Simulation summary

| formula | symmetry | system | theory | remark | result |
|---|---|---|---|---|---|
| ordered Al0.625In0.125Ga0.25P0.75As0.25 | P1, #1 | As_P (q = 0) (site 6 of 6), 32-atom cell, from the pure elements | DFT (r2SCAN) | - | E_f 0.2 eV |
| LiZn | - | (001) film, about 7 Å thick, with Cd for the outermost Li | DFT (LDA) | - | mean nearest-neighbor separation 2.593 Å; vertical distance between the top and bottom atoms 6.495 Å; minimum distance d_min from a substitution site to any atom in the rest of the slab 2.711 Å |
| α-Si3N4 | - | V_Si (q = 0) (site 2 of 2), 28-atom cell, Si-rich | MACE-MPA-0 (machine-learned potential) | - | E_f 11.5 eV |
| TiMn2Sn | Ama2, #40 | (100)-oriented surface, 4.4 Å film | DFT (PBEsol) | doubtful | DOS within ~0.2 eV of EF 1.090 states/eV per atom; spin polarization near EF -28.42 %; max. atomic spin moment ms 2.679 μB |
| rock-salt NiO | - | V_Ni (q = 0), 32-atom cell | DFT (PBEsol) | doubtful | total magnetization of the cell 11.98 μB; max. atomic spin moment ms 0.812 μB |
| alpha-Ga2O3 | - | (0001)-oriented surface, 6.7 Å film | PBE+D3(BJ) | - | valence band maximum below the vacuum level 7.3 eV |
| W2MoS4Se2 | - | Sb_Se (next to 2 Mo and 1 W) in a sheet, 1 in 6 | DFT (PBE) | doubtful: it includes the strain energy of another functional's geometry | substitution energy E_sub 2.2 eV |
| TaMo | Cmmm, #65 | (010)-oriented surface, 11.5 Å film | DFT (PBEsol) | - | surface formation energy 2.8 J/m2 |
| K2PtH4 | I4/mmm, #139 | - | DFT (LDA) | - | calculated largest energy gap near the Fermi level 2.460 eV; calculated HOMO-LUMO gap 2.460 eV |
| HfWO4 | Cmmm, #65 | In_W, 1 in 4 | PET-OMAD-S (machine-learned potential) | - | substitution energy E_sub -1.5 eV |
| SnSe2 | - | V_Se (q = 0) in a sheet, 36-atom cell | DFT (PBEsol) | - | WF 4.8 eV |
| Ca6As3Br2Cl | P31m, #157 | - | DFT (PBEsol) | - | density 3.022 g/cm^3; mean nearest-neighbor separation 2.850 Å; unit cell dimension a 7.509 Å; unit-cell parameter c 7.433 Å; mean Cl–neighbor distance (4 nearest neighbors) 2.935 Å; mean Br–neighbor distance (4 nearest neighbors) 3.009 Å |
| CoNiSi2As2 | R3m, #160 | (11-20)-oriented surface, 6.1 Å film | DFT (LDA) | doubtful: it includes the strain energy of another functional's geometry | surface formation energy 1.1 J/m2 |
| Hf5C2N3 | R-3m, #166 | - | DFT (PBE) | - | formation energy from the elements -1.5 eV per atom |
| VCr | Pm-3m, #221 | Ni_Cr, 1 in 16 | PW91 | - | DOS within ~0.4 eV of EF 0.860 states/eV per atom |
| orthorhombic Ti3Sn | - | (001)-oriented surface, 4.7 Å film | r2SCAN+rVV10 | - | DOS within ~0.2 eV of EF 1.766 states/eV per atom |